DFT results

ωB97X-D3(BJ) gives the reactant complex of the gas-phase protolysis MoHCp(CO)3 + HCOOH → Mo(HCOO)Cp(CO)3 + H2 (singlet) a Mo-H distance (bond that the reaction breaks) of 1.71 Å, a Mo-H Mayer bond order (bond that the reaction breaks) of 0.72, a H-O distance (bond that the reaction breaks) of 0.98 Å, a H-O Mayer bond order (bond that the reaction breaks) of 0.91, a Mo-O distance (bond that the reaction forms) of 4.05 Å and a Mo-O Mayer bond order (bond that the reaction forms) of 0.00.

ωB97X-D3(BJ) predicts that the transition state of the gas-phase reaction MoH2Cp2 + cyclo[CH2SiH2CH2SiH2] → MoH(CH2SiH2CH2SiH3)Cp2 (singlet path; second reactant: a molecular model of a carbosilane ring of two Si; surface modeled: a low-k organosilicate) has a Mo-H distance (breaking bond) of 2.05 Å, a Mo-H Mayer bond order (breaking bond) of 0.25, a Si-C distance (breaking bond) of 2.90 Å, a Si-C Mayer bond order (breaking bond) of 0.16, a Mo-C distance (forming bond) of 3.24 Å and a Mo-C Mayer bond order (forming bond) of 0.22.

ωB97X-D3(BJ) gives the gas-phase ligand exchange MoBr4 + SiH2Cl2 → MoHBr3 + SiHBrCl2 a Mo-H distance (new bond in the first product) of 1.65 Å, a Mo-H Mayer bond order (new bond in the first product) of 0.97, a Hirshfeld charge on the Mo in the first product of 0.47 e, a Si-Br distance (new bond in the second product) of 2.19 Å, a Si-Br Mayer bond order (new bond in the second product) of 1.21 and a Hirshfeld charge on the Si in the second product of 0.33 e.